Q: What does r2SCAN+U give for CuCr2O4 (I41/amd)?
A: The energy gain of noncoplanar order over the lowest coplanar or collinear state is 0.0 meV per magnetic atom, the angle between the closest noncollinear magnetic moments is 112 deg, the magnetization allowing for noncollinear spins is 0.39 T and the energy of the FM state above the lowest magnetic order (collinear or noncollinear) is 95 meV per magnetic atom.